Computed values

## trigonal C2PtRb2 [P-3m1]
DFT-PBEsol results
theoretical band-gap energy: 1.05 eV

## tetragonal AlTiZr2 [P4/mmm]
EAM (force field) results
bulk elastic modulus: 87 GPa